DFT results

crystal & space group & method & result \\
\hline
YTa4C4 & I4/m & DFT-r2SCAN & states at Fermi level with spin-orbit coupling 0.21 per eV per atom; cohesive energy with spin-orbit coupling 7.86 eV/atom \\
LaTh3N4 & Cmmm & DFT-r2SCAN & states at Fermi level with spin-orbit coupling 0.37 per eV per atom \\
RhPt2B & Cm & DFT-r2SCAN & states at Fermi level with spin-orbit coupling 0.61 per eV per atom; cohesive energy with spin-orbit coupling 5.61 eV/atom \\
Sc5Ta & Amm2 & DFT-r2SCAN & states at Fermi level with spin-orbit coupling 1.02 per eV per atom; cohesive energy with spin-orbit coupling 4.49 eV/atom \\